Simulation summary

[DFT (r2SCAN)] monoclinic ordered CaAuIn1.5Ga0.5 in Cm: absorptive part of the interband relative permittivity at 3 eV = 14, absorptive part of the interband relative permittivity at 5 eV = 4.5
[DFT (r2SCAN)] tetragonal NbW5Mo2 in I4/mmm: absorptive part of the interband relative permittivity at 3 eV = 22, absorptive part of the interband relative permittivity at 5 eV = 23
[DFT (r2SCAN)] tetragonal CuAg2 in I4/mmm: absorptive part of the interband relative permittivity at 3 eV = 4.4, absorptive part of the interband relative permittivity at 5 eV = 4.1
[DFT (r2SCAN)] tetragonal FeIr5Al4 in P4/mmm: absorptive part of the interband relative permittivity at 0.5 eV = 36, absorptive part of the interband relative permittivity at 0.75 eV = 30, absorptive part of the interband relative permittivity at 1 eV = 26, absorptive part of the interband relative permittivity at 1.25 eV = 24, absorptive part of the interband relative permittivity at 1.5 eV = 22, absorptive part of the interband relative permittivity at 2 eV = 17